theta-TaN in P-6m2 by DFT (LDA) => electronic DOS in a window of about ±0.4 eV centered on the Fermi energy 0.071 states/eV per atom
In3Al3N4As2 in Cm, neutral nitrogen vacancy (next to 3 Al), 36 atoms per supercell by DFT (r2SCAN) => electronic DOS in a window of about ±0.4 eV centered on the Fermi energy 0.183 states/eV per atom
Ge5Si9C2 in Pmm2, gallium atom occupying a germanium lattice site (next to 1 C), substituted fraction x = 1/20 by BEEF-vdW => electronic DOS in a window of about ±0.4 eV centered on the Fermi energy 0.084 states/eV per atom
Ir-Pd-Zn compound Ir2PdZn4 in I4/mmm, neutral palladium self-interstitial, 28 atoms per supercell by hybrid DFT (HSE06) => electronic DOS in a window of about ±0.4 eV centered on the Fermi energy 0.169 states/eV per atom
WRu2Ni in P4/mmm, neutral N interstitial, 32-atom cell by DFT (r2SCAN) => electronic DOS in a window of about ±0.4 eV centered on the Fermi energy 0.687 states/eV per atom
Sc-Zr-Ru compound ScZrRu2 in Fm-3m by LDA (VWN) (remark: doubtful: the average over energy may be far from the value at the Fermi level itself, and can even change the other way) => electronic DOS in a window of about ±0.4 eV centered on the Fermi energy 0.529 states/eV per atom
TiSi3TaC5 in P3m1, neutral titanium vacancy, 40 atoms per supercell by DFT (LDA) => electronic DOS in a window of about ±0.4 eV centered on the Fermi energy 0.216 states/eV per atom
Ta-V-Al compound TaVAl6 in P4/mmm, zirconium atom occupying a tantalum lattice site, substituted fraction x = 1/4 by M06-SX => electronic DOS in a window of about ±0.4 eV centered on the Fermi energy 0.124 states/eV per atom
Hf-Co-Ag compound HfCo4Ag in F-43m by r²SCAN+rVV10 => electronic DOS in a window of about ±0.4 eV centered on the Fermi energy 0.924 states/eV per atom, spin polarisation of the electronic states near the Fermi level -56.18 %, largest on-site spin moment 1.742 μ_B
D03 Cu3Al, lithium atom occupying a copper lattice site (next to 4 Al and 4 Cu), with 16.7% lithium by DFT (r2SCAN) => electronic DOS in a window of about ±0.4 eV centered on the Fermi energy 0.258 states/eV per atom
Ca-Sc-Sn compound CaScSn6 in P4/mmm, hafnium atom occupying a scandium lattice site, substituted fraction x = 1/4 by hybrid DFT (HSE06) => electronic DOS in a window of about ±0.4 eV centered on the Fermi energy 0.399 states/eV per atom
Ta-Ir compound TaIr3 in R-3m, niobium atom occupying a tantalum lattice site (site 1 of 2), substituted fraction x = 1/12 by HSEsol => electronic DOS in a window of about ±0.4 eV centered on the Fermi energy 0.285 states/eV per atom
β-Nb2C in P-31m, As substituting for Nb, 1 in 18 by MVS => electronic DOS in a window of about ±0.4 eV centered on the Fermi energy 0.424 states/eV per atom
Sc-Ru-Al compound ScRuAl5 in P4/mmm, platinum atom occupying a ruthenium lattice site, substituted fraction x = 1/4 by vdW-DF3-opt2 => electronic DOS in a window of about ±0.4 eV centered on the Fermi energy 0.340 states/eV per atom
Fe3Se4 in R-3, Ni substituting for Fe, 1 in 12 by DFT (PBEsol) => electronic DOS in a window of about ±0.4 eV centered on the Fermi energy 0.703 states/eV per atom, spin polarisation of the electronic states near the Fermi level -4.06 %, total spin moment ms of the cell 17.39 μ_B, largest on-site spin moment 1.811 μ_B
TaMoWReSe8 in Pmm2 by r²SCAN+D3(BJ) (remark: doubtful: the cells may be in different spin or electronic states, so their differences needn't come from the stated change) => electronic DOS in a window of about ±0.4 eV centered on the Fermi energy 0.393 states/eV per atom, Hill shear modulus 35.60 GPa, Young's modulus E in the Hill approximation 86.60 GPa